Computed values

PET-OMat-S (machine-learned potential) run on GeS₄Sb₂ (R3̄m, No. 166) (remark: doubtful: it includes the strain energy of another functional's geometry) finished: ΔE relative to R3m = 174.9 meV/atom
PET-OMAD-S (machine-learned potential) run on 2H-silicon carbide, B4-type starting model finished: ΔE relative to R3m = 3.95 meV/atom
DFT (LDA) run on AgLiO (I4/mmm, No. 139), I4/mmm before relaxation (remark: doubtful: it includes the strain energy of another functional's geometry) finished: ΔE relative to R3m = -200.1 meV/atom
MACE-MPA-0 (machine-learned potential) run on GaSe (Fm-3m) (remark: doubtful: it includes the strain energy of another functional's geometry) finished: ΔE relative to R3m = 216.3 meV/atom